DFT results

Ti2PtNiGe2 [R3m]
functional: MACE-MPA-0 (machine-learned potential)
frequency of the lowest Γ-point optical mode (negative values denote imaginary frequencies): 91.63 cm-1

Pb₄SnSe₅ [#139]
functional: SevenNet-l3i5 (machine-learned potential)
frequency of the lowest Γ-point optical mode (negative values denote imaginary frequencies): -57.44 cm-1

Mg₂SnSiN₄ [#82]
functional: PBE
frequency of the lowest Γ-point optical mode (negative values denote imaginary frequencies): 223.9 cm-1

In₅PAs₄ [#160]
functional: PBEsol
frequency of the lowest Γ-point optical mode (negative values denote imaginary frequencies): 30.99 cm-1

Fe3Sn [Fm-3m]
functional: PBEsol
frequency of the lowest Γ-point optical mode (negative values denote imaginary frequencies): 179.2 cm-1

HgTeWO₆ [#113]
functional: PET-OMAD-S (machine-learned potential)
frequency of the lowest Γ-point optical mode (negative values denote imaginary frequencies): 37.94 cm-1

ScIn₂GaO₆ [#187]
functional: SevenNet-l3i5 (machine-learned potential)
frequency of the lowest Γ-point optical mode (negative values denote imaginary frequencies): 74.43 cm-1

CaZrCo4Si4 [C2/m]
functional: MACE-MPA-0 (machine-learned potential)
frequency of the lowest Γ-point optical mode (negative values denote imaginary frequencies): 110.8 cm-1

HfTiCu2Ge2 [I4mm]
functional: PET-OMat-S (machine-learned potential)
frequency of the lowest Γ-point optical mode (negative values denote imaginary frequencies): 94.27 cm-1

FeCo4 [I4/mmm]
functional: MACE-MPA-0 (machine-learned potential)
frequency of the lowest Γ-point optical mode (negative values denote imaginary frequencies): 116.5 cm-1

InGaSe3 [R3m]
functional: PBE+D3(BJ)
frequency of the lowest Γ-point optical mode (negative values denote imaginary frequencies): 31.48 cm-1

Pd₂GeSi [#26]
functional: PBE
frequency of the lowest Γ-point optical mode (negative values denote imaginary frequencies): 84.51 cm-1

InGa₂Al₂As₅ [#160]
functional: PBEsol
frequency of the lowest Γ-point optical mode (negative values denote imaginary frequencies): 37.83 cm-1

CoNi₄ [#12]
functional: EAM (force field)
frequency of the lowest Γ-point optical mode (negative values denote imaginary frequencies): 156.7 cm-1

Ga2AlPAs2 [Imm2]
functional: PBE
frequency of the lowest Γ-point optical mode (negative values denote imaginary frequencies): 73.23 cm-1

SnPtS₄ [#12]
functional: LDA
frequency of the lowest Γ-point optical mode (negative values denote imaginary frequencies): 97.20 cm-1